Computed values

Crystal & Case & Theory & Remark & Result \\
\hline
reaction SiH2Cl2* → SiHCl2* + H* on Si-terminated CoSi2(111) precovered with 6.3 CH2CHCH2 per nm² & simulation cell of 1.12 nm² in the surface plane & harmonic transition-state theory on RPBE//rev-vdW-DF2 & the surface itself rearranges; an adsorbed state may be short-lived; the search may have missed a lower arrangement of the layer; the barrier may be too low, as DFT didn't follow the whole path; a lower path may have been missed & log10 kb (s⁻¹ per site, unit coverages) at 300 °C 0.9 \\
α-cristobalite SiO2(101) with 4.9 Si-H per nm² & - & r2SCAN+rVV10 & a thin slab's edges, which may be those of its other face & valence-band maximum (VBM) referenced to the vacuum level -8.14 eV \\
F_O in amorphous In-Ga-Zn-O (In:Ga:Zn = 1:3:6) & O site originally coordinated by two Ga at 1.82 and 1.90 Å and one Zn at 2.02 Å & HSE06 (relaxed in HSE06) & a learned potential made the glass; not checked against measurements; one site in one model; a lower form of another sort isn't counted & transition level ε(−1/+1) measured down from the CBM -0.50 eV \\
a-InGaZnO4 (cooling rate 270 K/ps) & O atom (neighbours Ga at 1.88 Å (which has 5 O), In at 2.15 Å (5 O), Ga at 2.15 Å (5 O); 2.63 Å from the defect) at an O vacancy holding one H (charge +1; as H on metal; the missing O was bonded to 1 In, 1 Ga and 2 Zn; nearest metals Ga at 1.9 Å, In at 2.2 Å, Zn at 2.3 Å, Zn at 2.5 Å and Zn at 3.6 Å) & r2SCAN ΔSCF & not checked against measurements; a learned potential made the glass; includes a lasting rearrangement of the glass; without the cell's charged background, about 0.2 eV higher per unit of positive charge & O 1s BE shift vs. mean O BE of the defect-free film -0.23 eV \\
*TiF4 + *AlI3 → *AlFI3 + *TiF3 on Al-terminated Al3Ti(110) & - & harmonic transition-state theory on rev-vdW-DF2 & this method missed its lab check on barriers; only an estimate, as no saddle converged; further bonds break past the saddle & log₁₀(k1/s⁻¹), forward step, per site with θ = 1 for each adsorbed reactant, T = 200 °C -12.2; log₁₀(k1/s⁻¹), forward step, per site with θ = 1 for each adsorbed reactant, T = 300 °C -7.7; log₁₀(k1/s⁻¹), forward step, per site with θ = 1 for each adsorbed reactant, T = 400 °C -4.6; log10 kb (s⁻¹ per site, unit coverages) at 300 °C 3.8 \\
Nb–Nb pair (neutral atoms, isolated) & lowest electronic state found, classical scattering by the repulsive part of the potential, Nb striking Nb at rest, by laboratory energy & scalar-relativistic r2SCAN & not checked against measurements & elastic stopping cross section at 200 eV 443 eV Å²; elastic stopping cross section at 600 eV 896 eV Å²; elastic stopping cross section at 2000 eV 1710 eV Å²; elastic stopping cross section at 6000 eV 2670 eV Å² \\
the reaction COOH* → CO* + OH* on Al-terminated θ-CuAl2(001) & - & rev-vdW-DF2 & - & length of the breaking C-O bond in the transition state 1.74 Å; transition-state imaginary-mode wavenumber with immobile slab atoms, sign dropped 205 cm⁻¹; Bader charge on the adsorbate in the transition state (net) -2.26 e; ZPVE correction to the forward barrier height -0.08 eV \\
a-InGaO (In:Ga = 3:1) & O atom (bonded to 1 In and 2 Ga; 3.89 Å from the defect) at an O vacancy holding one H (charge -1; as H on metal; the missing O was bonded to 2 In and 1 Ga; nearest metals In at 2.0 Å, In at 2.0 Å, In at 3.4 Å, In at 3.4 Å and In at 3.5 Å) & HSE06 on r2SCAN geometries & such values missed their lab check; a learned potential made the glass; metals trap two of the electrons, and in HSE06 such forms are almost never as stable as charge +1 & ¹⁷O NMR quadrupolar coupling parameter C_Q 5.20 MHz \\
N_Se substitutional impurity in free-standing monolayer GeSe with a puckered honeycomb lattice & - & r2SCAN+rVV10 & a lower bound, as the guest's own compounds aren't counted; not checked against measurements & E^f(q = 0) at the Ge-rich limit, N chemical potential set by gaseous N2 1.59 eV; E^f(q = 0) at the Se-rich limit, N chemical potential set by gaseous N2 1.76 eV \\
diamond cubic silicon & nearest-neighbor C_Si–Cl_i pair, charge +1, C1 symmetry, local vibrational mode: the 2nd highest of 3, mainly a stretch of Si-C & RPBE at r2SCAN's lattice & - & harmonic mode frequency ω (64-site supercell, Brillouin zone sampled at one point) 598 cm⁻¹ \\
Si(nPr)Cl3 adsorbed on hydroxylated monoclinic HfO2(-111), with 2.3 terminal OH and 2.3 bridging OH per nm² & coverage 0.76 per nm², intact & rev-vdW-DF2//r2SCAN+rVV10 & not checked against measurements; at best metastable, as a reacted form is lower in r2SCAN+rVV10 & adsorption energy E_ads (negative = exothermic) -1.13 eV \\
tetragonal perovskite barium titanate & Si_Ba center & r2SCAN meta-GGA & the perfect host is probably unstable at 0 K & unpaired-spin count for q = +2 0.0; unpaired-spin count for q = +1 1; unpaired-spin count for q = 0 0.0; μ_Si in the PAW sphere at defect charge state q = +1 0.29 μ_B \\